Calculated properties

Task: estimate the DFT-PBEsol result for a neutral Li-on-Ta antisite in Li2TaNbO6 (R3) (40-atom cell, from the pure elements).
Answer: ΔEf 13.0 eV